Computed values

Compound & Symmetry & Method & Shortest Bi–neighbor distance in the first coordination shell [Å] & Distance from Bi to its farthest first-shell neighbor [Å] \\
\hline
CoBiTe & P2/m & DFT (PBE) & 2.654 & 2.663 \\
BiSb3S2Te4 & Cm & PBE+D3(BJ) & 3.022 & 3.213 \\